Formula & Symmetry & Functional & Volume [Å³ per atom] \\
\hline
TaNiTi$_{2}$ & P4/mmm & mBEEF & 15.2 \\
Mn$_{2}$Fe$_{4}$AlSn$_{5}$ & Immm & r²SCAN & 18.0 \\